DFT results

Formula	Symmetry	Case	Theory	Remark	Ionization energy [eV]
Hf₃PtS₈	-	neutral Pt on the Hf site (Pt_Hf) (site 1 of 2) in a sheet, 36 atoms/cell	DFT-HSE06	-	6.87
(010)-oriented Al₄As₄GaP surface	Cm	6.0 Å thin film	DFT-r2SCAN	-	5.56
scandium thiophosphate	-	Ti-on-Sc substitution (Ti_Sc) in a sheet, 1 out of 6	DFT-r2SCAN	-	5.54
(11-20)-oriented O₆SbSr₂Y surface	R-3	8.8 Å thin film	DFT-HSE06	-	6.61
(11-20)-oriented In₂O₆SnSr surface	R-3	11.1 Å thin film	HISS+SOC	-	7.99
NiSe2	-	sheet	DFT-PBEsol	-	4.95
(110)-oriented cobalt pyrophosphate surface	C2/m	5.0 Å thin film	DFT-PBEsol	-	5.68
Bi5SbSe3Te6	Cm	sheet, 1 layer	rVV10	doubtful	5.61
Al5P4Sb	I-4	(100) surface, 17.7 Å film	rev-vdW-DF2	-	5.17
ordered GaSe₀.₅S₀.₅	-	I-on-Se substitution (I_Se) in a sheet, 1 out of 8	HISS	doubtful	4.88
LaFAt2	R3m	sheet, 1 layer	DFT (LDA)	-	5.93
(11-20)-oriented MgPb₃S₂Se₂ surface	R3m	8.2 Å thin film	DFT-HSE06	-	5.24